Simulation summary

We ran GGA-PBEsol on Ba4Y3LuO10 in Cm and found that its average high-frequency dielectric constant is 4.080 and its long-wavelength index of refraction (isotropic average) is 2.020. When Al7P2As3Bi2 in R3m is calculated with SevenNet-l3i5 (machine-learned potential), the mean atomic volume is 25 Å³/atom. We ran PET-OMat-S (machine-learned potential) on Si6Ge5C in P31m and found that its mean atomic volume is 19 Å³/atom. When K3RbBeAs2 in R3m is calculated with r²SCAN, the lattice parameter a is 5.768 Å, the c lattice constant is 25.79 Å, the density ρ is 2.424 g/cm³ and the average distance from each atom to its closest neighbor is 2.819 Å.